[r2SCAN] FeB-type LaSi (Pnma), (010) surface, 7.9 Å film (remark: doubtful: it includes the strain energy of another functional's geometry): surface energy = 0.83 J/m²
[PBEsol] tetragonal BaO2 (I4/mmm), (001) surface, 16.9 Å film: surface energy = 0.29 J/m²
[PBEsol] hexagonal CuCo (10-10) surface (P6₃/mmc), thickness t = 8.5 Å: surface energy = 2.07 J/m²
[PBEsol] tetragonal GaSc₂N₃ (110) surface (I4/mmm), thickness t = 6.6 Å: surface energy = 1.14 J/m²
[PET-MAD-S 1.6 (machine-learned potential)] AuGa (Pnma), (100) surface, 9.3 Å film: surface energy = 0.91 J/m²
[PBE] trigonal ordered In₀.₇₅Al₀.₂₅N (11-20) surface (P3m1), thickness t = 8.6 Å (remark: doubtful: it includes the strain energy of another functional's geometry): surface energy = 1.18 J/m²
[PBE] L10 MnNi (110) surface, thickness t = 8.2 Å: surface energy = 1.75 J/m²
[MACE-MPA-0 (machine-learned potential)] NaCl-type InAs (001) surface, thickness t = 17.3 Å: surface energy = 0.26 J/m² [observed: InAs (F-43m): surface energy 0.43 J/m² (single crystal, (110) face, indentation)]
[PET-OMat-S (machine-learned potential)] WMoGe2Si2 (Amm2), (010) surface, 9.3 Å film: surface energy = 1.68 J/m²
[PBE] hexagonal V₂ScN₂Br (11-20) surface (P-6m2), thickness t = 6.2 Å: surface energy = 0.60 J/m²
[r2SCAN] GaAs (110) surface, thickness t = 4.0 Å (remark: doubtful: it includes the strain energy of another functional's geometry): surface energy = 0.57 J/m² [observed: surface energy 0.86 J/m² (zinc-blende, (110) face)]
[PET-OMat-S (machine-learned potential)] rhombohedral NiRuGe₄ (11-20) surface (R-3m), thickness t = 6.1 Å: surface energy = 0.89 J/m²
[r2SCAN] Li (Im-3m), (110) surface, 9.7 Å film: surface energy = 0.50 J/m²
[PBEsol] PtCoOSe (R3m), (11-20) surface, 9.2 Å film: surface energy = 0.75 J/m²
[PET-OMAD-S (machine-learned potential)] TiSi2-type TiGe₂ (001) surface, thickness t = 6.6 Å: surface energy = 1.66 J/m²
[optB88-vdW] monoclinic Al₂GaP₃ (010) surface (Cc), thickness t = 17.5 Å (remark: doubtful: it includes the strain energy of another functional's geometry): surface energy = 1.05 J/m²
[PBE] monoclinic Ga₂GeSiO₇ (010) surface (Cm), thickness t = 12.2 Å: surface energy = 1.37 J/m²
[PBE] trigonal SiC (11-20) surface (P3m1), thickness t = 6.2 Å: surface energy = 2.50 J/m² [observed: SiC (hexagonal, P63mc): mean surface energy 3 J/m²]
[r2SCAN] tetragonal Al₄CuPt (101) surface (P4/mmm), thickness t = 10.1 Å (remark: doubtful: it includes the strain energy of another functional's geometry): surface energy = 1.35 J/m²
[PBE] SrZnAlSi2 (P3m1), (11-20) surface, 8.3 Å film: surface energy = 0.78 J/m²
[PET-OMAD-S (machine-learned potential)] AgCuS (Pnma), (010) surface, 4.0 Å film: surface energy = 0.37 J/m²
[rSCAN] trigonal PbSn₂SeTe₂ (11-20) surface (P3m1), thickness t = 8.8 Å (remark: doubtful: it includes the strain energy of another functional's geometry): surface energy = 0.23 J/m²
[PBE] tetragonal PtFeLaSi₂ (100) surface (I-4m2), thickness t = 6.1 Å (remark: doubtful): surface energy = 1.62 J/m²
[PBEsol] CoCu2 (I4/mmm), (100) surface, 3.7 Å film: surface energy = 2.12 J/m²
[PBE] cubic ReSTe (001) surface (F-43m), thickness t = 5.0 Å (remark: doubtful: it includes the strain energy of another functional's geometry): surface energy = 0.56 J/m²
[PW91] orthorhombic Cu₃BrI₂ (100) surface (Imm2), thickness t = 4.2 Å (remark: doubtful: it includes the strain energy of another functional's geometry): surface energy = 0.13 J/m²
[r2SCAN] WMo (Cmmm), (010) surface, 4.5 Å film: surface energy = 3.14 J/m²
[PBEsol] tetragonal SnP (110) surface (I4mm), thickness t = 10.8 Å: surface energy = 0.60 J/m²
[PBE] trigonal CdPbSSe (11-20) surface (P3m1), thickness t = 4.1 Å: surface energy = 0.21 J/m²
[PET-OMat-S (machine-learned potential)] orthorhombic PdPtGe₂ (010) surface (Pmc2₁), thickness t = 6.1 Å: surface energy = 1.34 J/m²
[PBEsol] orthorhombic Sn₂CGe (100) surface (Pmn2₁), thickness t = 3.9 Å: surface energy = 0.74 J/m²
[PBEsol] rhombohedral Al₂Ga₂InSb₅ (11-20) surface (R3m), thickness t = 8.8 Å: surface energy = 0.53 J/m²